First-principles data

| Compound | Symmetry | System | Theory | Remark | Result |
|---|---|---|---|---|---|
| Ta4NbMo2C7 | Cm | W substituting for Mo (site 1 of 2), 1 in 6 | r2SCAN+rVV10 | - | ΔE_sub 0.19 eV |
| Hf3Ru2Ir | P4/mmm | (101) surface, 9.2 Å film | r2SCAN+SOC | doubtful: it includes the strain energy of another functional's geometry | surface energy 2.61 J m⁻² |
| PtNi2 | Cmcm | - | MEAM (force field) | - | volume per atom 12.3 Å^3/atom |
| BaGa3 (10-11) surface | P63/mmc, no. 194 | 3.6 Å film | PBEsol | - | work function φ 3.78 eV |